Relaxed structures from a DFT study of an N vacancy near the interface of HfO2 on GaN(0001)

They can include metastable forms and reference structures, such as a clean host or a free molecule. Learned potentials proposed many of the starting structures, and made any amorphous part.

A periodic cell (Ga75H4Hf36N74O73, net moment 1 μB), relaxed in r2SCAN:
262
Lattice="11.4785 0 0 -0.4415 11.47 0 0.3635 -0.1144 23.3649" pbc="T T T"
N 8.908 2.615 0.043
N 6.719 0.437 0.073
N 0.578 1.646 0.12
N 5.761 3.432 0.059
N 2.552 4.026 0.131
N 10.945 4.745 0.129
N 4.864 6.42 0.14
N 10.263 7.883 0.081
N 0.992 10.282 0.109
N 1.841 7.059 0.206
N 7.01 8.649 0.209
N 4.158 9.367 0.196
N 3.646 1.02 0.308
N 7.996 5.66 0.269
N 9.327 10.952 0.302
Ga 4.355 4.604 0.742
Ga 0.546 8.461 0.723
Ga 8.832 9.092 0.709
Ga 8.477 0.865 0.794
Ga 5.381 1.663 0.832
Ga 10.69 2.94 0.782
Ga 7.535 3.812 0.777
Ga 1.226 5.289 0.826
Ga 9.819 6.128 0.829
Ga 5.839 10.099 0.843
Ga 2.792 10.628 0.753
Ga 2.235 2.245 0.899
Ga 3.55 7.646 0.941
Ga -0.339 11.434 0.949
Ga 6.629 6.874 0.967
N 8.447 0.777 2.75
N 7.549 3.829 2.75
N 4.415 4.594 2.733
N 0.491 8.414 2.714
N 8.866 9.15 2.711
N 2.717 10.692 2.742
N 5.355 1.56 2.772
N 2.247 2.279 2.827
N 10.65 3.02 2.768
N 1.325 5.335 2.778
N 9.752 6.114 2.782
N 3.558 7.642 2.849
N 5.807 9.989 2.791
N -0.394 11.445 2.849
N 6.641 6.87 2.862
Ga 6.685 0.291 3.423
Ga 3.589 1.001 3.411
Ga 8.878 2.551 3.413
Ga 5.769 3.349 3.398
Ga 2.665 4.081 3.427
Ga 11.057 4.814 3.432
Ga 7.996 5.598 3.445
Ga 1.768 7.121 3.42
Ga 10.2 7.908 3.388
Ga 7.116 8.682 3.419
Ga 4.036 9.442 3.419
Ga 0.96 10.167 3.412
Ga 9.294 10.925 3.401
Ga 0.477 1.77 3.462
Ga 4.864 6.348 3.457
N 10.178 7.887 5.349
N 6.667 0.246 5.365
N 3.57 1.003 5.363
N 0.465 1.771 5.401
N 8.862 2.534 5.376
N 5.763 3.318 5.351
N 2.659 4.081 5.385
N 11.064 4.827 5.396
N 7.973 5.594 5.394
N 4.871 6.354 5.395
N 1.775 7.119 5.373
N 7.099 8.651 5.376
N 4.015 9.409 5.364
N 0.922 10.171 5.36
N 9.295 10.927 5.354
Ga 11.503 -0.03 5.992
Ga 8.432 0.736 6.01
Ga 5.343 1.522 5.983
Ga 2.24 2.284 6.008
Ga 10.623 3.049 6.045
Ga 7.528 3.804 6.015
Ga 4.429 4.572 6.021
Ga 9.743 6.11 6.025
Ga 6.636 6.872 6.03
Ga 3.536 7.631 6.022
Ga 0.455 8.392 6.015
Ga 8.864 9.15 6.03
Ga 5.772 9.925 6.007
Ga 2.688 10.677 5.994
Ga 1.342 5.357 6.074
N 11.489 -0.023 7.94
N 5.353 1.498 7.922
N 0.416 8.402 7.949
N 2.679 10.653 7.932
N 8.429 0.703 7.96
N 2.239 2.276 7.957
N 10.619 3.043 8.011
N 7.515 3.784 7.97
N 4.419 4.558 7.961
N 9.722 6.095 7.983
N 6.612 6.859 7.993
N 3.525 7.615 7.969
N 8.853 9.141 7.99
N 5.758 9.903 7.953
N 1.337 5.374 8.056
Ga 3.586 0.973 8.516
Ga 6.654 0.203 8.587
Ga 0.48 1.737 8.588
Ga 8.835 2.487 8.577
Ga 5.727 3.28 8.593
Ga 2.664 4.069 8.639
Ga 7.951 5.58 8.591
Ga 4.824 6.332 8.626
Ga 7.084 8.654 8.63
Ga 4.002 9.379 8.611
Ga 0.896 10.181 8.56
Ga 9.317 10.913 8.649
Ga 11.045 4.848 8.672
Ga 10.159 7.863 8.663
Ga 1.755 7.206 8.768
N 3.644 0.901 10.424
N 6.66 0.156 10.53
N 8.793 2.42 10.543
N 5.711 3.253 10.536
N 7.895 5.556 10.541
N 0.902 10.174 10.494
N 0.499 1.702 10.554
N 2.72 3.945 10.579
N 10.936 4.781 10.648
N 4.767 6.29 10.598
N 10.19 7.81 10.649
N 7.095 8.651 10.578
N 3.995 9.319 10.573
N 9.341 10.891 10.623
Ga 7.474 3.742 11.05
Ga 0.563 8.332 11.026
Ga 2.35 2.128 11.059
Ga 10.567 2.937 11.052
Ga 6.571 6.876 11.08
Ga 2.684 10.638 11.077
Ga 8.392 0.616 11.189
Ga 5.362 1.449 11.15
Ga 3.416 7.54 11.22
Ga 4.426 4.492 11.347
Ga 9.603 6.067 11.341
Ga 5.737 9.894 11.269
Ga 11.107 11.39 11.277
Ga 8.868 9.111 11.354
Ga 1.212 4.702 11.536
O 1.845 6.373 11.955
O 2.59 2.003 12.9
O 10.513 2.705 12.909
O 7.47 3.629 12.919
O 6.428 6.928 12.923
H 8.843 9.188 12.91
O 2.64 10.853 12.89
O 5.436 1.285 12.958
O 0.69 8.671 12.955
O 0.395 0.068 13.136
O 8.32 0.59 13.125
O 3.496 7.88 13.138
O 5.738 9.945 13.141
O 4.671 4.429 13.222
O 9.009 6.098 13.155
Hf 0.799 2.045 13.844
Hf 1.631 7.095 13.839
Hf 8.793 2.449 13.922
Hf 3.956 0.823 14.09
Hf 6.828 5.267 14.056
Hf 5.215 8.099 14.179
Hf 1.237 10.214 14.295
O 0.066 5.943 14.529
Hf 6.973 11.009 14.657
O 1.629 3.596 14.793
O 5.189 6.228 14.881
O 8.852 4.158 15.036
O 6.93 8.948 14.975
Hf 9.598 6.199 15.053
O 1.868 0.959 15.212
Hf 4.041 4.496 15.18
O 2.597 5.993 15.317
O 3.042 10.562 15.264
O 10.456 1.88 15.36
O 5.684 0.298 15.544
O 1.47 8.328 15.469
O 7.82 1.7 15.608
O 4.172 2.37 15.592
O 6.058 4.083 15.71
O 7.647 6.389 15.736
O -0.099 10.215 15.801
O 8.608 10.657 15.92
O 4.3 8.416 16.126
Hf 0.84 4.823 16.159
O 9.807 7.916 16.266
Hf 10.715 0.196 16.627
Hf 6.1 2.13 16.73
Hf 7.844 8.674 16.7
O 10.165 5.183 16.774
Hf 4.268 10.366 16.848
Hf 9.415 3.135 16.884
Hf 2.553 1.959 16.988
O 2.619 4.103 17.029
Hf 2.96 7.167 16.999
O 6.324 10.072 17.144
O 4.54 5.612 17.157
Hf 0.09 8.638 17.16
O 11.55 3.418 17.365
Hf 6.653 5.45 17.427
O 0.852 6.511 17.359
O 7.552 3.496 17.584
O 0.921 1.063 17.696
O 3.577 0.395 17.8
O 2.093 8.894 17.905
O 9.832 1.467 18.029
O 6.742 7.461 18.001
O 4.4 2.688 18.233
O 10.645 10.213 18.155
O 6.2 0.844 18.331
O 8.531 5.945 18.631
Hf 10.498 5.747 18.732
O 8.264 9.435 18.677
Hf 3.716 4.579 18.805
O 4.499 9.832 18.872
O 3.092 6.628 18.997
Hf 11.562 2.302 19.144
O 10.819 7.705 19.09
O 5.792 4.843 19.231
Hf 6.476 10.486 19.156
O 1.977 3.241 19.358
O 10.158 3.845 19.453
Hf 4.419 0.998 19.671
Hf 2.929 8.891 19.743
Hf 7.885 7.525 19.799
Hf 9.737 10.436 19.918
O 11.477 0.569 20.286
O 8.456 0.123 20.399
O 6.505 8.912 20.51
O 2.516 10.692 20.464
O 5.611 2.421 20.726
O 5.843 -0.01 20.762
O 9.981 5.974 20.945
O 1.505 7.94 20.937
O 9.147 8.666 20.939
O 3.859 4.654 20.968
O 2.88 1.575 21.114
Hf 6.11 4.347 21.149
O 1.255 5.27 21.054
O 4.098 7.848 21.058
O 11.556 2.868 21.241
O 7.961 3.441 21.189
O 6.874 6.399 21.204
O 11.245 9.844 21.207
Hf 10.967 7.794 21.281
Hf 7.203 1.299 21.483
Hf 2.017 3.403 21.491
Hf 1.488 -0.057 21.582
Hf 9.961 4.01 21.564
Hf 2.723 6.432 21.566
Hf 5.786 8.025 22.119
H 8.23 5.778 22.644
H 3.978 1.014 22.658
H 9.766 10.861 22.652

A periodic cell (Ga75H4Hf36N74O73, charge -1), relaxed in r2SCAN:
262
Lattice="11.4785 0 0 -0.4415 11.47 0 0.3635 -0.1144 23.3649" pbc="T T T"
N 6.72 0.427 0.074
N 0.58 1.621 0.131
N 8.917 2.606 0.052
N 5.767 3.391 0.063
N 2.563 4.006 0.134
N 4.885 6.397 0.125
N 10.27 7.877 0.078
N 0.998 10.269 0.105
N 10.963 4.737 0.157
N 1.852 7.052 0.201
N 7.018 8.638 0.203
N 4.169 9.355 0.197
N 3.651 0.999 0.302
N 8.009 5.64 0.255
N 9.334 10.941 0.308
Ga 4.369 4.58 0.726
Ga 0.554 8.451 0.713
Ga 8.839 9.082 0.706
Ga 2.797 10.61 0.745
Ga 8.481 0.853 0.786
Ga 5.382 1.635 0.846
Ga 10.705 2.922 0.785
Ga 7.533 3.794 0.776
Ga 1.245 5.278 0.823
Ga 9.831 6.125 0.824
Ga 5.849 10.087 0.833
Ga 2.242 2.223 0.889
Ga 6.641 6.862 0.948
Ga 3.571 7.629 0.924
Ga -0.328 11.413 0.957
N 8.464 0.763 2.747
N 7.566 3.814 2.748
N 4.44 4.574 2.715
N 0.509 8.399 2.71
N 8.885 9.139 2.71
N 2.728 10.677 2.737
N 5.366 1.54 2.782
N 2.262 2.253 2.819
N 10.668 2.996 2.767
N 1.347 5.319 2.775
N 9.767 6.105 2.774
N 6.665 6.856 2.845
N 3.581 7.627 2.837
N 5.827 9.978 2.784
N -0.377 11.425 2.858
Ga 6.705 0.278 3.423
Ga 3.6 0.981 3.417
Ga 8.896 2.536 3.413
Ga 5.788 3.332 3.398
Ga 2.691 4.054 3.402
Ga 11.068 4.795 3.408
Ga 8.016 5.584 3.437
Ga 4.891 6.327 3.431
Ga 1.789 7.107 3.408
Ga 10.219 7.895 3.386
Ga 7.134 8.669 3.409
Ga 4.055 9.434 3.402
Ga 0.976 10.148 3.418
Ga 9.312 10.914 3.407
Ga 0.496 1.75 3.468
N 5.789 3.301 5.349
N 2.699 4.044 5.349
N 10.206 7.873 5.348
N 4.04 9.412 5.347
N 6.694 0.241 5.364
N 3.588 0.98 5.367
N 0.49 1.749 5.408
N 8.887 2.522 5.374
N 11.072 4.801 5.362
N 8.004 5.579 5.383
N 4.912 6.331 5.363
N 1.806 7.097 5.365
N 7.126 8.642 5.363
N 0.943 10.148 5.368
N 9.324 10.919 5.361
Ga 8.46 0.729 6.016
Ga 5.359 1.508 5.986
Ga 2.265 2.266 6.018
Ga 10.649 3.031 6.049
Ga 7.555 3.792 6.014
Ga 4.453 4.558 6.009
Ga 1.362 5.296 5.995
Ga 9.774 6.094 6.024
Ga 6.672 6.859 6.013
Ga 3.595 7.623 5.964
Ga 0.479 8.371 6.02
Ga 8.891 9.141 6.029
Ga 5.801 9.919 5.994
Ga 2.702 10.661 6.012
Ga 11.093 11.42 6.021
N 5.362 1.489 7.924
N 4.447 4.555 7.944
N 1.356 5.276 7.936
N 3.614 7.617 7.898
N 5.791 9.911 7.935
N 8.462 0.708 7.965
N 2.264 2.263 7.962
N 10.656 3.025 8.011
N 7.547 3.778 7.966
N 9.764 6.085 7.976
N 6.664 6.858 7.966
N 0.471 8.338 7.974
N 8.894 9.139 7.979
N 2.68 10.639 7.955
N 11.096 11.409 7.973
Ga 3.592 0.965 8.546
Ga 1.847 7.065 8.458
Ga 6.681 0.212 8.578
Ga 0.513 1.718 8.617
Ga 8.878 2.492 8.591
Ga 5.752 3.277 8.583
Ga 7.993 5.579 8.588
Ga 4.888 6.322 8.609
Ga 7.118 8.656 8.61
Ga 4.032 9.387 8.581
Ga 0.914 10.107 8.646
Ga 2.696 4.057 8.66
Ga 11.088 4.837 8.68
Ga 10.186 7.853 8.697
Ga 9.346 10.908 8.658
O 2.092 6.884 10.268
N 6.687 0.2 10.518
N 3.614 0.929 10.458
N 5.737 3.26 10.52
N 7.939 5.563 10.531
N 7.084 8.688 10.547
N 4.015 9.376 10.537
N 0.529 1.705 10.586
N 8.867 2.47 10.558
N 2.717 4.033 10.596
N 11.047 4.848 10.649
N 4.894 6.301 10.568
N 10.094 7.848 10.646
N 0.882 10.041 10.584
N 9.355 10.918 10.623
Ga 7.501 3.759 11.032
Ga 5.358 1.466 11.136
Ga 2.35 2.231 11.094
Ga 10.666 3.024 11.063
Ga 6.649 6.903 11.082
Ga 3.583 7.597 11.133
Ga 2.648 10.636 11.093
Ga 8.429 0.666 11.168
Ga 5.752 9.938 11.229
Ga 4.455 4.524 11.32
Ga 9.649 6.078 11.335
Ga 8.832 9.149 11.346
Ga 11.134 11.367 11.302
Ga 0.409 8.212 11.423
Ga 1.392 5.338 11.54
O 5.411 1.308 12.945
O 10.596 2.825 12.936
O 7.488 3.667 12.897
O 6.378 7.036 12.916
H 8.735 9.26 12.899
O 2.56 10.902 12.893
O 2.522 2.128 12.952
O 3.364 7.782 13.032
O 8.33 0.648 13.099
O 8.936 6.13 13.133
O 5.676 9.991 13.098
O 0.337 0.084 13.178
O 4.805 4.477 13.196
O 0.334 8.825 13.335
Hf 1.465 7.115 13.707
Hf 0.754 1.957 13.902
Hf 8.819 2.515 13.891
Hf 6.773 5.327 13.989
Hf 3.943 0.821 14.085
Hf 5.098 8.183 14.156
Hf 1.239 10.229 14.421
O 11.463 5.938 14.564
Hf 6.947 11.077 14.605
O 5.113 6.312 14.831
O 8.838 4.19 15.021
Hf 9.532 6.277 15.032
O 6.808 9.021 14.978
Hf 4.031 4.587 15.14
O 1.944 0.848 15.192
O 1.5 3.334 15.157
O 3.178 10.467 15.175
O 2.497 5.966 15.27
O 10.431 1.895 15.386
O 5.675 0.357 15.534
O 4.161 2.447 15.537
O 1.467 8.275 15.543
O 7.79 1.759 15.554
O 6.046 4.162 15.685
O 7.576 6.451 15.703
O -0.093 10.265 15.914
O 8.555 10.703 15.888
Hf 0.764 4.891 16.169
O 9.744 7.992 16.246
O 4.284 8.423 16.172
Hf 10.646 0.219 16.678
Hf 6.058 2.182 16.692
Hf 7.785 8.725 16.674
O 10.031 5.273 16.756
Hf 2.518 2.083 16.898
Hf 9.358 3.185 16.863
Hf 2.888 7.2 16.937
Hf 4.275 10.417 16.855
O 2.554 4.211 17.096
O 4.522 5.644 17.118
Hf 0.034 8.634 17.199
O 6.302 10.112 17.179
Hf 6.637 5.487 17.407
O 0.773 6.521 17.424
O 0.851 1.249 17.611
O 7.507 3.512 17.565
O 11.389 3.672 17.574
O 3.531 0.439 17.726
O 2.025 8.908 17.929
O 9.788 1.521 18.041
O 6.759 7.49 17.995
O 4.357 2.734 18.183
O 10.624 10.254 18.211
O 6.147 0.878 18.298
Hf 10.47 5.658 18.738
O 8.481 5.891 18.67
O 8.248 9.479 18.679
Hf 3.686 4.642 18.792
O 4.466 9.888 18.882
O 3.076 6.673 18.975
O 10.674 7.666 19.093
Hf 11.522 2.356 19.185
O 5.762 4.885 19.211
Hf 6.453 10.526 19.179
O 1.957 3.263 19.387
Hf 4.377 1.036 19.611
O 10.064 3.819 19.591
Hf 2.913 8.905 19.724
Hf 7.928 7.546 19.763
Hf 9.699 10.475 19.955
O 11.461 0.597 20.289
O 8.415 0.175 20.411
O 2.473 10.711 20.433
O 6.502 8.931 20.493
O 5.571 2.47 20.686
O 5.799 0.044 20.75
O 1.471 7.962 20.916
O 3.84 4.703 20.968
O 9.95 5.981 20.997
O 9.12 8.706 20.972
O 2.868 1.585 21.119
Hf 6.086 4.389 21.116
O 1.227 5.292 21.056
O 4.084 7.872 21.064
O 7.914 3.457 21.227
O 6.879 6.426 21.175
O 11.222 9.864 21.217
O 11.56 2.887 21.29
Hf 10.933 7.801 21.265
Hf 7.15 1.351 21.492
Hf 2.016 3.42 21.486
Hf 2.692 6.46 21.546
Hf 1.474 -0.041 21.578
Hf 9.933 4.016 21.63
Hf 5.798 8.021 22.085
H 8.24 5.768 22.633
H 3.993 0.993 22.651
H 9.79 10.842 22.66

A periodic cell (Ga75H4Hf36N74O73, charge -1), relaxed in r2SCAN:
262
Lattice="11.4785 0 0 -0.4415 11.47 0 0.3635 -0.1144 23.3649" pbc="T T T"
N 6.713 0.42 0.059
N 8.947 2.604 0.069
N 5.771 3.377 0.068
N 2.565 3.976 0.103
N 10.977 4.73 0.134
N 4.894 6.38 0.101
N 1.832 7.023 0.124
N 10.248 7.872 0.076
N 0.993 10.251 0.097
N 0.564 1.592 0.165
N 6.998 8.635 0.197
N 4.161 9.347 0.197
N 8.007 5.634 0.254
N 9.323 10.927 0.3
N 3.668 0.975 0.376
Ga 4.37 4.567 0.711
Ga 0.549 8.427 0.694
Ga 8.815 9.078 0.704
Ga 8.475 0.847 0.77
Ga 10.728 2.915 0.809
Ga 7.537 3.785 0.771
Ga 1.256 5.26 0.792
Ga 9.83 6.109 0.813
Ga 5.832 10.079 0.832
Ga 2.796 10.594 0.765
Ga 5.391 1.628 0.864
Ga 2.239 2.199 0.892
Ga 6.626 6.856 0.938
Ga 3.559 7.609 0.873
Ga -0.347 11.392 0.968
N 8.449 0.761 2.735
N 7.553 3.812 2.744
N 4.424 4.571 2.71
N 0.496 8.391 2.692
N 8.865 9.137 2.704
N 5.363 1.542 2.797
N 2.249 2.258 2.825
N 10.658 3.001 2.78
N 1.339 5.317 2.752
N 9.756 6.099 2.766
N 6.647 6.854 2.839
N 3.561 7.619 2.802
N 5.81 9.977 2.785
N 2.711 10.669 2.753
N -0.395 11.416 2.864
Ga 6.693 0.275 3.425
Ga 3.591 0.983 3.412
Ga 8.879 2.533 3.407
Ga 5.774 3.335 3.402
Ga 2.677 4.059 3.403
Ga 11.065 4.801 3.408
Ga 7.999 5.583 3.427
Ga 4.869 6.328 3.423
Ga 1.779 7.104 3.394
Ga 10.202 7.894 3.37
Ga 7.115 8.665 3.405
Ga 4.039 9.419 3.396
Ga 0.96 10.141 3.416
Ga 9.289 10.912 3.403
Ga 0.486 1.747 3.463
N 10.181 7.883 5.333
N 4.017 9.409 5.346
N 6.67 0.244 5.362
N 3.569 0.998 5.364
N 0.471 1.757 5.399
N 8.858 2.523 5.368
N 5.763 3.312 5.356
N 2.669 4.066 5.357
N 11.058 4.814 5.367
N 7.976 5.583 5.374
N 4.88 6.343 5.364
N 1.782 7.111 5.358
N 7.104 8.644 5.359
N 0.919 10.16 5.364
N 9.294 10.924 5.354
Ga 8.428 0.73 6.021
Ga 5.343 1.512 5.993
Ga 2.242 2.281 6.01
Ga 10.621 3.034 6.028
Ga 7.531 3.798 6.014
Ga 4.428 4.569 6.017
Ga 1.341 5.325 6.015
Ga 9.742 6.104 6.003
Ga 6.643 6.865 6.01
Ga 3.563 7.629 5.981
Ga 0.452 8.386 6.001
Ga 8.865 9.148 6.025
Ga 5.781 9.924 5.993
Ga 2.686 10.677 5.993
Ga 11.06 11.433 6.003
N 5.343 1.494 7.931
N 3.56 7.63 7.932
N 5.769 9.914 7.925
N 2.663 10.68 7.931
N 11.492 -0.026 7.952
N 8.421 0.703 7.967
N 2.23 2.301 7.956
N 10.616 3.029 7.983
N 7.517 3.785 7.967
N 4.408 4.569 7.958
N 1.321 5.343 7.982
N 9.718 6.103 7.953
N 6.623 6.865 7.964
N 0.43 8.388 7.956
N 8.866 9.15 7.977
Ga 3.566 1.006 8.538
Ga 1.789 7.143 8.499
Ga 6.647 0.196 8.629
Ga 0.481 1.742 8.599
Ga 8.84 2.484 8.586
Ga 5.72 3.284 8.592
Ga 11.022 4.834 8.634
Ga 7.953 5.588 8.587
Ga 4.854 6.338 8.614
Ga 7.085 8.667 8.627
Ga 4.015 9.425 8.584
Ga 0.894 10.175 8.582
Ga 2.652 4.086 8.666
Ga 10.152 7.862 8.662
Ga 9.31 10.921 8.663
O 1.835 7.302 10.413
N 3.571 1.014 10.452
N 8.821 2.438 10.548
N 5.678 3.289 10.521
N 7.899 5.568 10.531
N 7.101 8.67 10.541
N 3.992 9.453 10.503
N 0.874 10.172 10.517
N 6.641 0.168 10.566
N 0.5 1.735 10.566
N 2.61 4.127 10.616
N 10.933 4.806 10.576
N 4.806 6.352 10.581
N 10.166 7.824 10.633
N 9.328 10.92 10.636
Ga 10.604 2.995 11.048
Ga 7.46 3.749 11.019
Ga 5.339 1.477 11.136
Ga 2.3 2.291 11.113
Ga 6.612 6.913 11.08
Ga 2.661 10.714 11.063
Ga 8.367 0.642 11.204
Ga 3.593 7.725 11.152
Ga 0.419 8.428 11.189
Ga 11.534 -0.041 11.296
Ga 9.617 6.063 11.334
Ga 8.824 9.128 11.336
Ga 4.376 4.588 11.375
Ga 1.184 5.354 11.456
Ga 5.727 9.883 11.542
O 5.348 1.27 12.942
O 10.67 2.805 12.932
O 7.678 3.648 12.861
O 6.487 6.981 12.935
H 8.882 9.172 12.89
O 2.544 10.922 12.871
O 2.496 2.171 12.983
O 3.432 7.864 13.035
O 0.747 8.519 13.008
O 5.197 4.346 13.087
O 0.337 0.013 13.168
O 8.333 0.665 13.188
O 2.854 5.169 13.216
O 9.054 6.092 13.154
Hf 1.714 6.777 13.778
Hf 8.931 2.515 13.911
Hf 0.779 1.886 13.992
Hf 6.862 5.232 13.986
Hf 3.9 0.833 14.119
Hf 5.183 8.11 14.092
Hf 1.315 10.05 14.335
O 0.054 5.855 14.664
Hf 3.971 4.558 14.753
O 5.058 6.268 14.759
O 6.78 9.204 14.819
Hf 7.084 11.261 14.869
O 8.812 4.172 15.065
Hf 9.589 6.201 15.069
O 3.206 10.434 15.131
O 1.904 0.732 15.202
O 1.492 3.262 15.334
O 10.477 1.871 15.403
O 5.642 0.463 15.535
O 4.08 2.506 15.521
O 2.517 5.89 15.538
O 1.54 8.191 15.471
O 7.875 1.755 15.66
O 6.062 4.168 15.654
O 7.583 6.521 15.66
O -0.078 10.11 15.807
O 8.671 10.681 15.939
O 4.378 8.445 16.137
O 9.74 7.956 16.224
Hf 0.788 4.875 16.341
Hf 7.788 8.724 16.559
Hf 10.853 0.177 16.666
Hf 5.987 2.266 16.707
O 10.015 5.189 16.825
Hf 4.298 10.47 16.821
Hf 9.339 3.098 16.939
Hf 3.018 7.257 16.95
Hf 2.539 2.19 17.019
O 6.36 10.215 17.06
O 4.62 5.754 17.213
Hf 0.033 8.566 17.197
O 2.449 4.262 17.417
Hf 6.674 5.499 17.381
O 0.677 6.544 17.548
O 0.884 1.192 17.611
O 7.499 3.503 17.587
O 3.576 0.495 17.709
O 11.408 3.622 17.688
O 6.82 7.532 17.924
O 2.02 8.912 17.891
O 9.843 1.415 18.049
O 4.475 2.848 18.116
O 10.698 10.212 18.203
O 6.105 0.879 18.29
O 8.241 9.514 18.616
O 8.457 5.845 18.736
Hf 3.816 4.773 18.81
Hf 10.448 5.604 18.829
O 4.492 9.775 18.78
O 3.153 6.773 19.011
O 10.431 7.65 19.124
Hf 6.426 10.553 19.129
Hf 11.541 2.261 19.217
O 5.873 4.928 19.232
O 2.212 2.628 19.36
Hf 4.306 1.181 19.605
O 10.03 3.702 19.631
Hf 7.959 7.601 19.677
Hf 2.906 8.938 19.696
Hf 9.674 10.47 19.921
O 2.383 10.73 20.335
O 8.362 0.156 20.387
O 11.383 0.584 20.373
O 6.477 8.938 20.437
O 1.476 5.102 20.609
O 5.718 0.059 20.694
O 5.562 2.517 20.66
O 1.382 7.875 20.817
O 3.959 4.714 20.978
O 10.112 5.885 21.045
O 9.061 8.757 20.999
Hf 6.16 4.431 21.135
O 4.027 7.914 21.119
O 6.938 6.468 21.169
O 11.215 9.849 21.189
O 0.22 2.915 21.276
O 7.927 3.412 21.259
Hf 10.864 7.83 21.275
O 2.983 1.469 21.38
Hf 2.177 3.337 21.424
Hf 2.663 6.449 21.431
Hf 7.087 1.327 21.465
Hf 1.466 -0.068 21.611
Hf 9.974 3.926 21.658
Hf 5.819 8.023 22.043
H 8.256 5.763 22.629
H 3.975 0.963 22.722
H 9.782 10.827 22.652
